Relaxed structures from a DFT study of the aqueous cleavage of the Hf-O bond of Hf(OH)3-OHf(OH)3 (a cluster model of HfO2) by OH⁻; 4 further explicit waters, hydrolysis

They can include metastable forms and fragments. Learned potentials proposed many of the starting structures.

The products' complex (15 H, 2 Hf and 12 O atoms, charge -1, singlet), relaxed in B3LYP-D4 in a continuum of water:
29
pbc="F F F"
O 4.018 0.203 0.014
Hf 2.328 -0.021 -1.136
O 1.47 1.393 0.434
O 3.033 -1.55 -2.305
O 2.944 1.494 -2.403
Hf -2.345 0.034 1.194
O -3.867 1.308 0.722
O -0.453 -1.108 1.69
O -1.034 1.644 0.809
O -1.713 -0.549 -0.876
O -2.521 0.186 3.212
O 1.398 -1.538 0.038
O 0.387 0.262 -1.973
O -3.469 -1.671 1.025
H 4.185 0.931 0.626
H 0.455 1.497 0.592
H 3.57 -1.345 -3.082
H -4.775 0.979 0.67
H -0.044 -0.977 2.558
H -1.352 2.4 0.298
H -1.873 -1.453 -1.183
H -2.023 -0.339 3.852
H 1.91 1.471 1.292
H 0.216 1.052 -2.503
H 1.352 -2.444 -0.297
H -0.837 -0.204 -1.341
H 0.314 -1.293 1.006
H 2.401 1.791 -3.146
H -3.677 -2.152 0.214

The reactants' complex (15 H, 2 Hf and 12 O atoms, charge -1, singlet), relaxed in B3LYP-D4 in a continuum of water:
29
pbc="F F F"
O -0.249 -2.368 1.104
Hf -1.689 -0.613 1.026
O -1.693 -0.628 3.043
O -3.306 -1.822 0.818
O 0.161 0.468 0.731
Hf 1.945 0.418 -0.595
O 3.035 1.108 1.018
O 0.685 -0.172 -2.225
O 1.392 2.356 -1.201
O 1.879 -1.635 -0.013
O 3.656 0.207 -1.695
O -1.324 2.839 -1.157
O -1.424 -1.015 -1.162
O -2.599 1.194 0.75
H 0.664 -2.13 0.647
H -1.651 -1.889 -1.512
H -3.664 -2.158 -0.014
H 2.624 1.418 1.836
H -1.364 -1.329 3.621
H 1.833 3.088 -0.747
H 2.26 -2.291 -0.612
H 4.545 0.315 -1.33
H -3.562 1.272 0.7
H -0.043 -2.701 1.99
H -1.735 2.248 -0.487
H -0.557 -0.686 -1.65
H -0.354 2.636 -1.139
H 0.09 1.354 1.118
H 0.446 0.516 -2.862
